Crystal; Space group; System; Method; Remark; Surface formation energy [J m-2]
In3Al2As2Sb3; Imm2; (100) surface, 4.4 Å film; PET-OMat-S (machine-learned potential); -; 0.37
CuZnSSe (11-20) surface; P3m1, #156; t_film = 3.8 Å; PET-OMat-S (machine-learned potential); -; 0.33
ordered GeS0.5Se0.5 (010) surface; Cm, #8; t_film = 9.6 Å; DFT-LDA; doubtful: it includes the strain energy of another functional's geometry; 0.50
GaAl2Sb3 (010) surface; Imm2, #44; t_film = 6.5 Å; DFT-LDA; doubtful: it includes the strain energy of another functional's geometry; 0.78